DFT results

Crystal & Space group & Case & Functional & Result & experiment \\
\hline
KSiHS & Pnma & - & HSE06 & computed Eg^dir 2.08 eV & - \\
Mg3Li & P4/mmm & - & r²SCAN (on a learned potential's structures, which DFT didn't relax again where its forces were small, with any size correction from that potential's own relaxations) & 3D percolation barrier for interstitial H migration 0.32 eV & - \\
HfO2: monoclinic HfO2 with 2 N added and 1 O removed, in charge state −2, structure 996330 & - & - & PBEsol & energy relative to the starting structure 1.12 eV & - \\
Pd2Mg2Ac & P-3m1 & - & r2SCAN & volume 25 Å^3/atom & - \\
Y3La & Pm-3m & (111) surface & PBE & surface formation energy 0.9 J/m² & - \\
Pb2BF6Cl & Cm & - & HSE06+D3 & volume 16 Å^3/atom & - \\
PtSeS & P6_3mc & - & r²SCAN+D4 & total magnetic moment per atom 0.0 μB/atom & - \\
Mo5SiSb2 & I4/mcm & - & r2SCAN & mass per unit volume 9.57 g/cm^3; decomposition energy (negative if stable) 254 meV/atom; cohesion energy 4.65 eV atom⁻¹; density of states at the Fermi energy 0.92 per eV per atom & - \\
CuSe2Cl & P2_1/c & - & HSE06 & computed band gap 1.5 eV & optical gap 1.6 eV (single crystal, 298 K, spectral reflectance) \\
Sn2Th & Cmcm & - & PBE & mass per unit volume 9.10 g/cm^3; decomposition energy (negative if stable) -25 meV/atom; cohesion energy 4.74 eV atom⁻¹; density of states at the Fermi energy 0.40 per eV per atom & - \\
Pt2LaSi2 & P4/nmm & - & r2SCAN & mass per unit volume 10.62 g/cm^3; decomposition energy (negative if stable) -83 meV/atom; cohesion energy 6.11 eV atom⁻¹; density of states at the Fermi energy 0.49 per eV per atom & - \\
GeH3(OMe), 200 °C & - & - & B3LYP-D3(BJ) saddle energies with OrbMol vibrations in transition-state theory and a hole-coating simulation & log₁₀(exposure to coat the hole/(Pa·s)) 9.13 & - \\
Hg4Pt & Im-3m & - & PBE & total magnetic moment per atom 0.0 μB/atom & - \\
Sn2Ni2Er & P2_1/m & (100) surface & learned potential, on a structure that it relaxed and DFT didn't & MLIP adsorption energy of H (MLIP-relaxed structure, no DFT relaxation) -0.69 eV; MLIP adsorption energy of CH3 at the MLIP-relaxed geometry, without DFT relaxation 0.19 eV; E_ads(H) − E_ads(CH3) (ML potential energies and geometry, not DFT-relaxed) -0.87 eV & - \\
Ba11Te3S6F4 & R-3m & - & HSE06 & computed Eg^dir 2.38 eV & - \\
RuTh & Pm-3m & - & r²SCAN+rVV10 & total magnetic moment per atom 0.0 μB/atom & - \\